Simulation summary

AgBC4N4 [P-43m], (001) biaxial strain, ε = -0.8% | r²SCAN | median energy of the optical transitions 8.192 eV | energy relative to the unstrained cell 0.028 meV/atom | mean in-plane stress, positive in tension -0.049 GPa
K2SrPbSn2O7 [P3] | PBEsol | median energy of the optical transitions 6.753 eV | hole mass (harmonic mean over directions) 4.637 m_e
Ga3AlN2P2 [Pm] | r2SCAN+D3(BJ) | median energy of the optical transitions 5.649 eV
HfSn2SiO8 [Pmmn] | PBEsol | median energy of the optical transitions 8.970 eV
Hf2ZrSiSe8 [P-42m] | r²SCAN | median energy of the optical transitions 3.495 eV
post-perovskite MgGeO3, (100) biaxial strain, ε = +2% | MN15-L | median energy of the optical transitions 11.81 eV
YAlO2S [P4mm], (001) biaxial strain, ε = -2.4% | r²SCAN | median energy of the optical transitions 8.516 eV | energy relative to the unstrained cell 18.46 meV/atom | mean in-plane stress, positive in tension -8.616 GPa
NaGaAsH [P6_3mc], fixed NaGaPH cell | r²SCAN | median energy of the optical transitions 4.844 eV